First-principles data

Calculations on the reaction Rh(cod)Cp(g) + 23/2 O3(g) → Rh(s) + 13 CO2(g) + 17/2 H2O(g) (cod: 1,5-cyclooctadiene) with ωB97M-V with measured sublimation enthalpies (remark: this method missed its lab check) yield a ΔH(298 K) of reaction of -96.96 eV.
Calculations on the reaction TiF4(g) + 4 SiCl4(g) + 8 H2(g) → TiSi2(s) + 2 SiF2(g) + 16 HCl(g) with CCSD(T) with measured sublimation enthalpies and rev-vdW-DF2's formation energy of the solid yield a ΔH(298 K) of reaction of 13.19 eV.
With ωB97M(2) with measured sublimation enthalpies, we obtain for the reaction Cu(acac)2(g) + H2(g) → Cu(s) + 2 Hacac(g) (Hacac: acetylacetone (enol), acac: acetylacetonate) (remark: the same calculation in ωB97M-V missed its lab check) a ΔH(298 K) of reaction of -0.95 eV.
With CCSD(T) with measured sublimation enthalpies and rev-vdW-DF2's formation energy of the solid, we obtain for the reaction 5 TiF4(g) + 112/9 SiCl4(g) + 16 H2(g) → Ti5Si3(s) + 80/9 SiCl2F2(g) + 5/9 SiF4(g) + 32 HCl(g) a ΔH(298 K) of reaction of 16.25 eV.